t-Hf<sub>0.5</sub>Zr<sub>0.5</sub>O<sub>2</sub> (001) slab in vacuum (P42/nmc, 6 cation layers), indices defined for lattice constants 3.6, 3.6, 5.2 Å, hafnium and zirconium occupying alternate planes, double-sided adsorption with 2 HF per side in a 26 Å² cell by PBEsol on r2SCAN+rVV10 geometries (remark: not checked against measurements; it may have no barrier to the lower form; only metastable) → surface energy per unit area (mean of both faces, relative to the crystal and free HF at 0 K) -0.55 J m-2, energy above the monoclinic bulk (space group P21/c), with HF referenced to the free molecule at 0 K -40.3 meV per cation, ΔE per adsorbed HF with respect to the clean film (negative when adsorption is favored) -1.557 eV
free-standing (110) slab of monoclinic (P21/c) HfO<sub>2</sub> with 8 cation layers, adsorbate density 1 HF/38 Å² on each face by LDA on r2SCAN+rVV10 geometries (remark: not checked against measurements) → surface energy per unit area (mean of both faces, relative to the crystal and free HF at 0 K) 0.61 J m-2, energy above the monoclinic bulk (space group P21/c), with HF referenced to the free molecule at 0 K 181.6 meV per cation, ΔE per adsorbed HF with respect to the clean film (negative when adsorption is favored) -2.610 eV
free-standing (100) slab of polar orthorhombic (Pca21) ZrO<sub>2</sub> with 6 cation layers, polar c axis, 2 NH substituting for O per face in a 26 Å² surface cell by r2SCAN+rVV10 (remark: not checked against measurements) → surface energy per unit area (mean of both faces, relative to the crystal and free NH3 and H2O at 0 K) 3.14 J m-2, excess energy over the bulk monoclinic (P21/c) polymorph and free NH<sub>3</sub> and H<sub>2</sub>O molecules at 0 K 876.5 meV per cation, E<sub>rel</sub> of the parent crystal (reference: bulk monoclinic P21/c) 34.8 meV per cation, substitution energy relative to the clean slab, per O replaced by NH, with NH<sub>3</sub> as reactant and H<sub>2</sub>O as by-product (negative if exothermic) 1.107 eV
a free-standing (112) film of 6 cation layers cut from anatase (I41/amd) TiO2, with 1 NH3 taken up on each face per 29 Å² cell by PBEsol on r2SCAN+rVV10 geometries (remark: not checked against measurements) → surface energy per unit area (mean of both faces, relative to the crystal and free NH3 at 0 K) 0.19 J m-2, ΔE per adsorbed NH<sub>3</sub> with respect to the clean film (negative when adsorption is favored) -1.258 eV
unsupported (11-20) nanosheet of 10 cation layers taken from the wurtzite polymorph of ZnO (P6_3mc), adsorbate density 1 NH<sub>3</sub>/29 Å² on each face by LDA on r2SCAN+rVV10 geometries (remark: not checked against measurements) → surface energy per unit area (mean of both faces, relative to the crystal and free NH3 at 0 K) 0.24 J m-2, energy relative to bulk wurtzite (P63mc) and isolated NH<sub>3</sub> at 0 K 43.0 meV per cation, ΔE per adsorbed NH<sub>3</sub> with respect to the clean film (negative when adsorption is favored) -1.784 eV